First-principles data

HSE06@PBE gives TaSbO5 [Pm] (-0.8% biaxial strain in the (100) plane) a theoretical minimum vertical band gap of 4.217 eV. GGA-PBEsol predicts that Ge₂Sb₂Se₅ [Cm, no. 8] has a volume of 25.2 Å3/atom.